DFT results

With vdW-DF, we obtain for P at the Se position (site 1 of 2) in Ga3InSe2S2 [P3m1, no. 156] (substitution level 1/8) (remark: doubtful: it includes the strain energy of another functional's geometry) a substitution energy E_sub of 1.5 eV. With PBE+D3(BJ), we obtain for a 2D slab of Pt2Se3Te [P3m1, no. 156] (3 layers thick) a cleaving energy of 0.8 J/m^2. Calculations on Se at the F position in AuKF4 [I4/mcm, no. 140] (substitution level 1/16) with PBE yield an a-axis lattice constant of 6.402 Å, a unit-cell edge length c of 11.58 Å, a mean separation between the doped site and its nearest neighbour (NN) of 2.362 Å and a change in average atomic volume of 6.420 %. Calculations on a sheet of Sn2GeSe6 [C2/m] (1 layer) with LDA yield an E_vac − E_CBM of 5.5 eV. With PBEsol, we obtain for the (010) face of MoW2GeSi5 [Cm, no. 8] (4.6 Å thin film) a DOS within ~0.2 eV of EF of 0.539 states/eV per atom. Calculations on Mg at the Ag position in In2AgNa3 [Fd-3m, no. 227] (substitution level 1/4) with AM05 yield a DOS within ~0.4 eV of EF of 0.353 states/eV per atom. With PBEsol+D3(BJ), we obtain for InAl2GaO6 [R3] an electron effective mass of 0.27 m_0. Calculations on the (100) surface of W2MoSi6 [Fmmm] (6.8 Å film) with PBE yield a nearest-neighbor distance averaged over all atoms of 2.551 Å, a film thickness (nucleus to nucleus) of 4.623 Å and a separation of the closest pair of atoms of 2.522 Å. With PBE0@PBE, we obtain for a sheet of W2S3Te [Pmn21] (2 layers) a calculated Eg^dir of 1.953 eV. With LDA (VWN), we obtain for a 2D slab of MoWTe4 [Pm, no. 6] (2 layers thick) (remark: doubtful: it includes the strain energy of another functional's geometry) a cleaving energy of 0.2 J/m^2. Calculations on neutral Hf on the Zr site in ZrHfC2 [R-3m, no. 166] (supercell size: 28 atoms) with PBE yield an average outward relaxation of the first-neighbor shell around the defect of -0.012 Å and a largest displacement of a host atom of 0.012 Å. With PBE+D3(BJ), we obtain for vanadium at the Mo position (site 3 of 4) in MoSSe [P3m1, no. 156] (8.33% V-doped) an a-axis lattice constant of 3.215 Å, a unit-cell edge length c of 24.54 Å, a mean dopant–neighbour distance over the 6 closest atoms of 2.358 Å and a change in average atomic volume of -0.901 %. Calculations on the (001) face of epsilon-FeSi [P2_13, no. 198] (11.2 Å thin film) with PBE (remark: doubtful) yield a nearest-neighbor distance averaged over all atoms of 2.300 Å, a film thickness (nucleus to nucleus) of 9.667 Å and a separation of the closest pair of atoms of 2.280 Å. With PBEsol, we obtain for HfTa4C5 [R-3m] a DOS within ~0.4 eV of EF of 0.283 states/eV per atom. With rev-vdW-DF2, we obtain for a sheet of monoclinic GeP [C2/m] (1 layer) an ionization potential (IP) of 5.8 eV. With vdW-DF-cx, we obtain for neutral interstitial Bi in Bi2Mg2Ca [P-3m1, no. 164] (vs. pure elements, 30 atoms/cell) (remark: doubtful: it includes the strain energy of another functional's geometry) an energy of formation of 2.4 eV.